Computed values

orthorhombic ScOH [Fddd] / MACE-MPA-0 (machine-learned potential) / cell volume per atom 11.2 Å³/atom